Crystal & Case & Functional & Remark & Result \\
\hline
aqueous cleavage of the Si-O bond of Si(OH)2-O in the ring Si(OH)2O(SiH2O)3 (a cluster model of SiO2) by two HF & associative reaction path, 1 M etchant as a preformed complex, 3 added explicit waters & ωB97M-V/C-PCM//B3LYP-D4 & this method missed its lab check & Gibbs free energy of activation ΔG‡ at 25 °C for the greatest climb from the reactants or any previously reached minimum 63.4 kJ mol⁻¹; lg(k/s⁻¹) per bond from Eyring theory at 25 °C and c(preassociated etchant) = 1 mol/L 1.7 \\
breaking of the Ti-O bond of Ti(OSiH3)2(OH)-OSiH3 by water in aqueous solution (a model cluster for titanium silicate) & hydrolysis pathway, in pure water, 3 extra water molecules treated explicitly & LC-ωPBE-D3(BJ)/SMD//B3LYP-D4 & this method missed its lab check; the metal has fewer neighbors than in many solids, so may react far more easily than its film; the metal may hold too few waters; ωB97M-V's barriers on metals are below measured ones; forms with a further bridge, which can be much lower, were left out & Gibbs free energy of activation ΔG‡ at 25 °C for the greatest climb from the reactants or any previously reached minimum 52.1 kJ mol⁻¹; log₁₀(k_TST/s⁻¹) per bond (pure H₂O, 25 °C) 3.7 \\